{"compound": "elementary step acac* + NH3* -> Hacac* + NH2* on the Rh(211) surface", "system": "Hacac: acetylacetone (enol), acac: acetylacetonate", "method": "harmonic transition-state theory on r2SCAN+rVV10//rev-vdW-DF2", "remark": "the same calculation in rev-vdW-DF2 missed its lab check on barriers; the slab's lower magnetic state isn't used", "log10 of the reverse rate constant in s⁻¹ at 300 °C, per site at unit coverages": 4.6}
{"compound": "SiF2I2(ads) → SiF2I(ads) + I(ads) on Si-terminated NbSi2(10-12)", "method": "harmonic transition-state theory on RPBE//rev-vdW-DF2", "remark": "the saddle is mainly another motion than the bond's breaking", "log10 of the reverse rate constant in s⁻¹ at 300 °C, per site at unit coverages": -0.7, "reactive sticking coefficient at 300 °C (log10)": -9.7}
{"compound": "dissociation of adsorbed MoO2Br into MoO2* and Br* on Si-terminated t-MoSi2(112) (tetragonal)", "method": "harmonic transition-state theory on optB88-vdW//rev-vdW-DF2", "remark": "the same calculation in rev-vdW-DF2 missed its lab check on barriers", "log10 of the reverse rate constant in s⁻¹ at 300 °C, per site at unit coverages": 8.9}
{"compound": "SiH2I2(ads) → SiH2I(ads) + I(ads) on CoSi(100) with mixed Co/Si termination", "method": "harmonic transition-state theory on RPBE//rev-vdW-DF2", "remark": "it probably has a faster way to split", "log10 of the reverse rate constant in s⁻¹ at 300 °C, per site at unit coverages": 7.1, "reactive sticking coefficient at 300 °C (log10)": 0.0}
{"compound": "I elimination from adsorbed cyclo[CH(SiI3)CHCHCHCH] to adsorbed cyclo[CH(SiI2)CHCHCHCH] plus adsorbed I on the Si-terminated CoSi2(111) surface", "method": "harmonic transition-state theory on RPBE//rev-vdW-DF2", "log10 of the reverse rate constant in s⁻¹ at 300 °C, per site at unit coverages": 1.9, "reactive sticking coefficient at 300 °C (log10)": -16.9}
{"compound": "SiCl3N(C(CH3)(NCH(CH3)2))(CH(CH3)2)* → iPr-amd* + SiCl3* on the Ni/Si-terminated NiSi(111) surface", "system": "iPr-amd: N,N'-diisopropylacetamidinate", "method": "harmonic transition-state theory on rev-vdW-DF2", "remark": "this method missed its lab check on barriers; only an estimate, as no saddle converged", "log10 of the reverse rate constant in s⁻¹ at 300 °C, per site at unit coverages": -11.8, "reactive sticking coefficient at 300 °C (log10)": -7.7}
{"compound": "MoO2(C2H4)I* fragmentation step giving MoO2I* + C2H4* on an Mo(110) slab", "method": "harmonic transition-state theory on r2SCAN+rVV10//rev-vdW-DF2", "remark": "the same calculation in rev-vdW-DF2 missed its lab check on barriers; a bond is so stretched that an adsorbate may be little more than its pieces", "log10 of the reverse rate constant in s⁻¹ at 300 °C, per site at unit coverages": 2.9}
{"compound": "reaction H2O* + O* → 2 OH* on Si-terminated tetragonal WSi2(112)", "method": "harmonic transition-state theory on rev-vdW-DF2", "remark": "this method missed its lab check on barriers; the surface itself rearranges", "log10 of the reverse rate constant in s⁻¹ at 300 °C, per site at unit coverages": 1.0}
{"compound": "reaction Co(tmeda)Cl* + Al(CH3)2Cl2* → Co(tmeda)(CH3)Cl* + Al(CH3)Cl2* on Al/Co-terminated CoAl(110)", "system": "tmeda: tetramethylethylenediamine", "method": "harmonic transition-state theory on optB88-vdW//rev-vdW-DF2", "remark": "the same calculation in rev-vdW-DF2 missed its lab check on barriers; the barrier may be far too high, as the path may not begin at the reactant's lowest pose; only an estimate, as no saddle converged", "log10 of the reverse rate constant in s⁻¹ at 300 °C, per site at unit coverages": -5.0}
{"compound": "conversion of adsorbed RhF6 and adsorbed AlCl3 into adsorbed RhF5 and adsorbed AlCl3F on Al/Rh-terminated RhAl(110)", "method": "harmonic transition-state theory on optB88-vdW//rev-vdW-DF2", "remark": "the same calculation in rev-vdW-DF2 missed its lab check on barriers; only an estimate, as no saddle converged", "log10 of the reverse rate constant in s⁻¹ at 300 °C, per site at unit coverages": -22.4}
{"compound": "CH3OH(ads) → CH2OH(ads) + H(ads) on Al-terminated Al3Ti(110)", "method": "harmonic transition-state theory on optB88-vdW//rev-vdW-DF2", "remark": "the same calculation in rev-vdW-DF2 missed its lab check on barriers; a lower minimum than the products' lies just after the saddle", "log10 of the reverse rate constant in s⁻¹ at 300 °C, per site at unit coverages": 1.0}
{"compound": "reaction Mo(Cp)* + H* → Mo* + CpH* on Si-terminated Mo3Si(110)", "method": "harmonic transition-state theory on RPBE//rev-vdW-DF2", "remark": "only an estimate, as no saddle converged", "log10 of the reverse rate constant in s⁻¹ at 300 °C, per site at unit coverages": 8.1}
{"compound": "surface reaction AlI(ads) + H(ads) → Al(ads) + HI(ads) on Al-terminated Al3Ta(110)", "method": "harmonic transition-state theory on r2SCAN+rVV10//rev-vdW-DF2", "remark": "the same calculation in rev-vdW-DF2 missed its lab check on barriers; probably too high; only an estimate, as no saddle converged", "log10 of the reverse rate constant in s⁻¹ at 300 °C, per site at unit coverages": 13.1}
{"compound": "SiClI3_ad → SiI3_ad + Cl_ad on TiSi2(021) (C49 phase, Si termination, axes b > c > a)", "method": "harmonic transition-state theory on rev-vdW-DF2", "remark": "this method missed its lab check on barriers; the surface itself rearranges; an adsorbate has partly split; the path may rise further; only an estimate, as no saddle converged; further bonds break past the saddle", "log10 of the reverse rate constant in s⁻¹ at 300 °C, per site at unit coverages": -2.8}
{"compound": "reaction Mo(N(CH3)2)4(NH)* → Mo(N(CH3)2)4* + NH* on Mo/N-terminated β-Mo2N(001)", "method": "harmonic transition-state theory on r2SCAN+rVV10//rev-vdW-DF2", "remark": "the same calculation in rev-vdW-DF2 missed its lab check on barriers; may include the slab's own magnetism", "log10 of the reverse rate constant in s⁻¹ at 300 °C, per site at unit coverages": 2.8}
{"compound": "reaction HCl* → Cl* + H* on N-terminated ε-TaN(10-11)", "method": "harmonic transition-state theory on RPBE//rev-vdW-DF2", "remark": "no saddle, as the path falls straight to the products; a reactant or product has no intact minimum", "log10 of the reverse rate constant in s⁻¹ at 300 °C, per site at unit coverages": -8.5}
{"compound": "O-precovered Ru(10-15) (11.8 × 10¹⁴ O cm⁻²): H2* → 2 H*", "system": "in-plane cell area 1.35 nm²", "method": "harmonic transition-state theory on RPBE//rev-vdW-DF2", "remark": "the search may have missed a lower arrangement of the layer; no saddle, and the path may rise further", "log10 of the reverse rate constant in s⁻¹ at 300 °C, per site at unit coverages": 13.0, "log10 of the reactive uptake coefficient at 300 °C, excluding site blocking by the layer": -4.4}
{"compound": "surface reaction Al(CH3)3F_ads → Al(CH3)2F_ads + CH3_ads at the Al/Ir-terminated (110) surface of IrAl", "method": "harmonic transition-state theory on optB88-vdW//rev-vdW-DF2", "remark": "the same calculation in rev-vdW-DF2 missed its lab check on barriers; no saddle was found on the path", "log10 of the reverse rate constant in s⁻¹ at 300 °C, per site at unit coverages": 7.1}
{"compound": "the reaction Ti(N(CH3)2)2Cl2* + Al(N(CH3)2)2* → Al(N(CH3)2)2Cl* + Ti(N(CH3)2)2Cl* on Al-terminated γ-TiAl(110)", "method": "harmonic transition-state theory on optB88-vdW//rev-vdW-DF2", "remark": "the same calculation in rev-vdW-DF2 missed its lab check on barriers; close to its periodic image, so may depend on the cell's size", "log10 of the reverse rate constant in s⁻¹ at 300 °C, per site at unit coverages": 7.0}
{"compound": "SiHOCH3* → CH3O* + SiH* on Si-terminated TaSi2(10-12)", "method": "harmonic transition-state theory on optB88-vdW//rev-vdW-DF2", "remark": "the same calculation in rev-vdW-DF2 missed its lab check on barriers", "log10 of the reverse rate constant in s⁻¹ at 300 °C, per site at unit coverages": 8.7}
{"compound": "AlH(N(CH3)3)* dissociation to Al(N(CH3)3)* and H* on the Ir(111) surface", "method": "harmonic transition-state theory on r2SCAN+rVV10//rev-vdW-DF2", "remark": "the same calculation in rev-vdW-DF2 missed its lab check on barriers", "log10 of the reverse rate constant in s⁻¹ at 300 °C, per site at unit coverages": 12.2}
{"compound": "reaction Pt(CH3)2(Cp)* → Pt(CH3)(Cp)* + CH3* on Si-terminated PtSi(011) (axes b < a < c)", "method": "harmonic transition-state theory on optB88-vdW//rev-vdW-DF2", "remark": "the same calculation in rev-vdW-DF2 missed its lab check on barriers; the surface itself rearranges; the barrier may be far too high, as the path may not begin at the reactant's lowest pose", "log10 of the reverse rate constant in s⁻¹ at 300 °C, per site at unit coverages": -3.4}
{"compound": "the reaction NO* → N* + O* on Sc/Si-terminated ScSi(010) (axes c < a < b)", "method": "harmonic transition-state theory on RPBE//rev-vdW-DF2", "remark": "the program warned about an electronic state", "log10 of the reverse rate constant in s⁻¹ at 300 °C, per site at unit coverages": -7.7}
{"compound": "the reaction Ru(acac)2(CO)2* → Ru(CH3C(O)CC(CH3)O)(acac)(CO)2* + H* on Al-terminated RuAl(100)", "system": "acac: acetylacetonate", "method": "harmonic transition-state theory on r2SCAN+rVV10//rev-vdW-DF2", "remark": "the same calculation in rev-vdW-DF2 missed its lab check on barriers; a bond is so stretched that an adsorbate may be little more than its pieces", "log10 of the reverse rate constant in s⁻¹ at 300 °C, per site at unit coverages": -3.7}